Compound	Space group	System	Method	Remark	Shortest As–P bond length, q = +3 [angstrom]	Shortest As–P bond length, q = +2 [angstrom]	Shortest As–P bond length, q = +1 [angstrom]
zinc-blende GaP	F-43m	interstitial As	DD-RSH-CAM	the guest may have taken a host atom's site	2.40	2.40	2.41